Computed values

Compound	Space group	Functional	Result
Bi5Sc6Sb	No. 12	r2SCAN+rVV10	interband ε2 (0.5 eV) 7.1; interband ε2 (0.75 eV) 6.1; interband ε2 (1 eV) 14; interband ε2 (1.25 eV) 17; interband ε2 (1.5 eV) 18; interband ε2 (2 eV) 17
ordered CoAs0.5P0.5	No. 31	DFT-r2SCAN	computed band gap 0.00 eV
silver(II) sulfate (AgSO4)	No. 2	r2SCAN shifted to the HSE06 gap	refractive index at 589 nm (at 55° from b) 2.18; refractive index at 589 nm (at 27° from c) 3.25; refractive index at 589 nm (at 43° from b) 7.05
Cu2Cd3Cl8	C2/m	r2SCAN+rVV10	formation energy -1.17 eV/atom
FeTlNaCl5	No. 15	r2SCAN+U+rVV10	distance to the next valence band of its spin 0.00 eV
CaCu2Si	P63/mmc	DFT-r2SCAN	field gradient Vzz (Ca) -2.04 ×10²¹ V/m²; field gradient's asymmetry (Ca) 0.00; quadrupole coupling size (Ca) 2.02 MHz; highest NQR line (Ca) 0.432 MHz; field gradient Vzz (Cu) 5.32 ×10²¹ V/m²; field gradient's asymmetry (Cu) 0.00
Mn4NiAl5	P4/mmm	DFT-r2SCAN	resistivity times mean free path along worst axis 21.4 ×10⁻¹⁶ Ω m²
BiAsTe3	No. 11	HSE06 + SOC	mean electron effective mass 0.43 m_e